[HISS] amorphous indium gallium zinc oxide (In:Ga:Zn = 1:3:6 in atomic ratio) with interstitial oxygen, at a site where it rests at charge 0 as a peroxide ion, with O bonded to Zn at 2.04 Å, In at 2.27 Å, Zn at 2.34 Å, and O bonded to Zn at 1.99 Å, Zn at 2.12 Å (remark: a learned potential made the glass; not checked against measurements, and a related check on crystals missed; a single hole may be bound too weakly; one site in one model): effective correlation energy U = -0.60 eV